First-principles data

We ran DD-r²SCAN + one-dimensional multiphonon theory with HSE06 coupling on an In–H defect pair (In_Hf–H_i) in baddeleyite-type hafnium oxide (total magnetic moment 1 μB for q = +1 and 0 μB for q = 0) (remark: the host also self-traps holes; from an extrapolated curve; near or past the s-wave limit, so it only shows fast capture; such values missed their lab check badly, and real capture can be far faster) and found that its direct multiphonon-emission cross section for valence-band hole capture at 300 K, q = 0 is 2.8e-14 cm².
We ran PBEsol on HSE06 geometries on a N–vacancy defect pair (N_P–v_P) in indium phosphide (charge 0, spin 1/2, about C1 symmetry, nucleus: P with 4 In at 2.54 to 2.64 Å, 2.64 Å from the atom with the most spin, mean of 2 alike) (remark: this charge is never the stable one; the isotropic part lacks core polarization; in a test radical the isotropic part was over 25% off the all-electron value) and found that its isotropic ³¹P hyperfine coupling constant is 162 MHz and its ³¹P anisotropic hyperfine coupling constant b (A∥ = a + 2b) is 18.3 MHz.
We ran RPBE//rev-vdW-DF2 on the reaction cyclo[C(CC)CHCHCHCH]* → CHCHCHCHCCC* on Mo(110) precovered with 10.7 O per nm² (1.12 nm² of surface per periodic cell) (remark: the layer rearranges into a higher form than its reference, and a lower one may exist; the layer has a lower arrangement that the search missed; the barrier may be far too high, as the path may not begin at the reactant's lowest pose) and found that its activation barrier relative to the adsorbed reactant is 1.55 eV and its reverse activation barrier from the adsorbed product is 1.03 eV.
We ran r²SCAN ΔSCF on Ta on Mo's site next to a vacancy of S in 2H-MoS2 (P63/mmc) (2H polytype, at the measured lattice, charge -1, atom: Mo with 5 S at 2.38 to 2.40 Å, 2.4 Å from the defect) (remark: such values missed their lab check, which had only other elements) and found that its Mo 3d core-level shift relative to the perfect crystal is -0.69 eV, its Mo 3d initial-state CLS vs. defect-free bulk is -0.61 eV and its screening contribution to the Mo 3d binding-energy shift with respect to the pristine crystal is -0.08 eV.